La2ScTaO7 (Imma); r2SCAN; mean Bader basin volume (La) 18.0 Å³; mean Bader basin volume (Sc) 8.6 Å³; mean Bader basin volume (Ta) 9.1 Å³; mean Bader basin volume (O) 14.0 Å³
Mo3PtB3 (Cmcm); r2SCAN; mean Bader basin volume (Mo) 12.8 Å³; mean Bader basin volume (Pt) 16.5 Å³; mean Bader basin volume (B) 7.7 Å³
trigonal Sc9Sn3N2 (P-3m1); r2SCAN; mean Bader basin volume (Sc) 13.3 Å³; mean Bader basin volume (Sn) 39.3 Å³; mean Bader basin volume (N) 14.8 Å³
Sc3Pt2Si4 (C2/m); r2SCAN; mean Bader basin volume (Sc) 10.9 Å³; mean Bader basin volume (Pt) 25.3 Å³; mean Bader basin volume (Si) 17.0 Å³
orthorhombic Ti5CN4 (Immm); r2SCAN; mean Bader basin volume (Ti) 7.7 Å³; mean Bader basin volume (C) 12.1 Å³; mean Bader basin volume (N) 11.4 Å³
monoclinic C14H18N2O5Zn (C2/c); r2SCAN+rVV10; mean Bader basin volume (N) 8.8 Å³; mean Bader basin volume (H) 5.2 Å³; mean Bader basin volume (Zn) 10.1 Å³; mean Bader basin volume (C) 8.3 Å³; mean Bader basin volume (O) 15.3 Å³
tetragonal ordered Mg0.5Hg0.5Se (I-42d); r2SCAN+rVV10; mean Bader basin volume (Mg) 6.8 Å³; mean Bader basin volume (Hg) 26.9 Å³; mean Bader basin volume (Se) 38.0 Å³
monoclinic C6H4Cl3N (P21); r2SCAN+rVV10; mean Bader basin volume (C) 9.3 Å³; mean Bader basin volume (H) 4.9 Å³; mean Bader basin volume (N) 15.7 Å³; mean Bader basin volume (Cl) 28.8 Å³
Sc2Ni2Pt (P4/mbm); r2SCAN; mean Bader basin volume (Sc) 10.3 Å³; mean Bader basin volume (Ni) 16.1 Å³; mean Bader basin volume (Pt) 24.5 Å³
hexagonal SrMg2Pt3 (P6/mmm); r2SCAN; mean Bader basin volume (Sr) 19.0 Å³; mean Bader basin volume (Mg) 5.7 Å³; mean Bader basin volume (Pt) 28.7 Å³
orthorhombic Ti4CoNi3 (Pmma); r2SCAN; mean Bader basin volume (Ti) 10.1 Å³; mean Bader basin volume (Co) 16.7 Å³; mean Bader basin volume (Ni) 16.6 Å³
tetragonal Li2CaPuS4 (I-4m2); r2SCAN; mean Bader basin volume (Li) 4.1 Å³; mean Bader basin volume (Ca) 12.6 Å³; mean Bader basin volume (Pu) 18.7 Å³; mean Bader basin volume (S) 32.0 Å³
Hf2Ti3Bi2 (C2/m); r2SCAN; mean Bader basin volume (Hf) 21.2 Å³; mean Bader basin volume (Ti) 14.7 Å³; mean Bader basin volume (Bi) 31.5 Å³
rhombohedral Zr2ZnN (R-3m); r2SCAN; mean Bader basin volume (Zr) 14.4 Å³; mean Bader basin volume (Zn) 23.1 Å³; mean Bader basin volume (N) 12.4 Å³
monoclinic FrCrBr3 (C2/m); r2SCAN+U+rVV10; mean Bader basin volume (Fr) 41.9 Å³; mean Bader basin volume (Cr) 12.1 Å³; mean Bader basin volume (Br) 35.8 Å³
tetragonal TaRuPd2 (P4/mmm); r2SCAN; mean Bader basin volume (Ta) 12.8 Å³; mean Bader basin volume (Ru) 15.9 Å³; mean Bader basin volume (Pd) 15.5 Å³
ScZrGa (P63/mmc); r2SCAN; mean Bader basin volume (Sc) 12.3 Å³; mean Bader basin volume (Zr) 20.3 Å³; mean Bader basin volume (Ga) 28.1 Å³
FrK2Ag3Sb2 (R-3m); r2SCAN+rVV10; mean Bader basin volume (Fr) 43.1 Å³; mean Bader basin volume (K) 22.4 Å³; mean Bader basin volume (Ag) 27.9 Å³; mean Bader basin volume (Sb) 43.1 Å³
thiourea (CH4N2S) (Pnma); r2SCAN+rVV10; mean Bader basin volume (C) 7.0 Å³; mean Bader basin volume (H) 3.1 Å³; mean Bader basin volume (N) 16.9 Å³; mean Bader basin volume (S) 29.6 Å³
V4WS8 (P63/mmc); r2SCAN; mean Bader basin volume (W) 13.7 Å³; mean Bader basin volume (V) 9.3 Å³; mean Bader basin volume (S) 20.4 Å³
monoclinic Fe2Ga9 (P21/c); r2SCAN; mean Bader basin volume (Fe) 13.1 Å³; mean Bader basin volume (Ga) 16.3 Å³
rhombohedral Pt3Au2 (R-3m); r2SCAN; mean Bader basin volume (Pt) 16.2 Å³; mean Bader basin volume (Au) 16.0 Å³
triclinic C24H40O6 (P-1); r2SCAN+rVV10; mean Bader basin volume (C) 8.0 Å³; mean Bader basin volume (H) 6.5 Å³; mean Bader basin volume (O) 15.3 Å³
orthorhombic ordered PtGe0.5Si0.5 (Pmc21); r2SCAN; mean Bader basin volume (Pt) 19.4 Å³; mean Bader basin volume (Ge) 13.1 Å³; mean Bader basin volume (Si) 11.1 Å³